Calculated properties

At the GGA-PBE level, the (100) surface of Ru2NiSi6 in Immm (5.8 Å film) shows a work function of 4.77 eV.

According to PW91, GaCu₃(0001) surface in P6₃/mmc (6.4-Å-thick slab) has a work function of 4.66 eV.

At the r²SCAN level, the (010) surface of ZrTiW2N2 in Amm2 (7.0 Å film) (remark: doubtful: the cell's symmetry or starting geometry may have kept it from a lower structure) shows a work function of 4.41 eV.

According to GGA-PBEsol, NbTaN₂(1 0 0) surface in Imm2 (8.8-Å-thick slab) has a work function of 4.32 eV.

At the GGA-PBE level, CdPt₂CaSr(0 1 0) surface in Imm2 (11.7-Å-thick slab) shows a work function of 3.20 eV.

At the GGA-PBEsol level, the (10-10) surface of NiPt in R-3m (6.2 Å film) shows a work function of 5.30 eV.

According to RPBE, the (110) surface of LiPd2Sn in Fm-3m (6.7 Å film) has a work function of 3.93 eV.

At the BLYP level, rutile-type iridium oxide(1 0 0) surface (4.5-Å-thick slab) shows a work function of 5.70 eV.

At the GGA-PBE level, Co₄Ru₃(1 0 0) surface in C2/m (12.4-Å-thick slab) shows a work function of 4.83 eV.

Experimentally, AlN (P63mc) has a work function of 4.7 eV. At the BLYP level, aluminum nitride(1 1 0) surface in Fm3̄m (4.3-Å-thick slab) shows a work function of 4.17 eV.

According to DFT-LDA, AlNiMnSi(1 1 0) surface in F4̄3m (4.0-Å-thick slab) has a work function of 4.63 eV.

According to GGA-PBEsol, Sn₃CGe₂(112̄0) surface in P3m1 (6.1-Å-thick slab) has a work function of 4.47 eV.